Calculated properties

Task: estimate the PET-OMAD-S (machine-learned potential) result for Hf2Ba2P3Cl3 (P-6m2) (-4.5% biaxial strain in the (0001) plane, other dimensions held).
Answer: elastic strain energy 27.57 meV atom⁻¹ and mean biaxial stress (tension positive) -4.958 GPa

Task: estimate the MACE-MPA-0 (machine-learned potential) result for Ni5Pd3Si8 (Pm) (-3% biaxial strain in the (010) plane).
Answer: elastic strain energy 9.759 meV atom⁻¹ and mean biaxial stress (tension positive) -3.737 GPa

Task: estimate the GFN1-xTB (tight binding) result for alpha-Sn (Fd-3m) (+1.6% uniaxial strain along [001]).
Answer: elastic strain energy 0.941 meV atom⁻¹ and tension-positive uniaxial stress 0.556 GPa

Task: estimate the EAM (force field) result for Mo2W (Fmmm) (+3.6% shear strain between [100] and [001]).
Answer: elastic strain energy 8.060 meV atom⁻¹ and shear stress τ 4.567 GPa